Calculations on Ba3Zn2Sb4 (space group C2/m, no. 12) with HSE06 hybrid DFT yield a Voigt–Reuss–Hill shear modulus of 20.53 GPa, a polycrystalline Young's modulus (Hill) of 51.37 GPa, a Poisson's ratio from the Hill-averaged bulk and shear moduli of 0.251, a longitudinal acoustic velocity (polycrystalline average) of 3.310 km s⁻¹, a polycrystalline transverse sound velocity of 1.909 km s⁻¹ and a Debye temperature from elastic constants of 195.3 K.
Calculations on VAuAl (space group P63/mmc, no. 194) with SevenNet-l3i5 (machine-learned potential) (remark: not the ground state) yield a Voigt–Reuss–Hill shear modulus of 48.28 GPa, a polycrystalline Young's modulus (Hill) of 131.4 GPa, a C11 of 235.2 GPa, a C12 of 161.3 GPa, a C13 of 97.06 GPa and a C33 of 237.7 GPa.
With MACE-MPA-0 (machine-learned potential), we obtain for YScGe2O7 (space group C2, no. 5) a Voigt–Reuss–Hill shear modulus of 44.79 GPa, a polycrystalline Young's modulus (Hill) of 120.3 GPa, a Poisson's ratio from the Hill-averaged bulk and shear moduli of 0.343, a longitudinal acoustic velocity (polycrystalline average) of 6.552 km s⁻¹, a polycrystalline transverse sound velocity of 3.203 km s⁻¹ and a Debye temperature from elastic constants of 449.6 K.
With GGA-PBEsol, we obtain for ordered Ge0.125Si0.875 (space group Amm2, no. 38) a Voigt–Reuss–Hill shear modulus of 60.56 GPa, a polycrystalline Young's modulus (Hill) of 148.6 GPa, a Poisson's ratio from the Hill-averaged bulk and shear moduli of 0.227, a hardness (Vickers, empirical estimate) of 9.145 GPa and a longitudinal acoustic velocity (polycrystalline average) of 7.902 km s⁻¹.
Calculations on Ti3ZnAl2 (space group Cmmm, no. 65) with PET-OMAD-S (machine-learned potential) yield a Voigt–Reuss–Hill shear modulus of 50.85 GPa, a polycrystalline Young's modulus (Hill) of 131.9 GPa, a Poisson's ratio from the Hill-averaged bulk and shear moduli of 0.297, a longitudinal acoustic velocity (polycrystalline average) of 6.108 km s⁻¹, a polycrystalline transverse sound velocity of 3.285 km s⁻¹ and a Debye temperature from elastic constants of 438.5 K.
Calculations on Zr4TiGa (space group P4/mmm) with MACE-MPA-0 (machine-learned potential) (remark: doubtful: it relaxed to a cell whose proportions differ from the given one's by over 8%) yield a Voigt–Reuss–Hill shear modulus of 25.56 GPa, a polycrystalline Young's modulus (Hill) of 70.85 GPa, a C11 of 134.3 GPa, a C12 of 72.70 GPa, a C13 of 102.0 GPa and a C33 of 114.1 GPa.
Calculations on MgAl4As4Se (space group R3m, no. 160) with PET-OMat-S (machine-learned potential) yield a Voigt–Reuss–Hill shear modulus of 33.03 GPa, a polycrystalline Young's modulus (Hill) of 84.05 GPa, a C11 of 114.9 GPa, a C12 of 37.76 GPa, a C13 of 31.43 GPa and a C33 of 122.5 GPa.
Calculations on RhPtAl2 (space group Cmmm, no. 65) with MACE-MPA-0 (machine-learned potential) yield a Voigt–Reuss–Hill shear modulus of 44.35 GPa, a polycrystalline Young's modulus (Hill) of 123.6 GPa, a Poisson's ratio from the Hill-averaged bulk and shear moduli of 0.393, a longitudinal acoustic velocity (polycrystalline average) of 4.934 km s⁻¹, a polycrystalline transverse sound velocity of 2.071 km s⁻¹ and a Debye temperature from elastic constants of 288.4 K.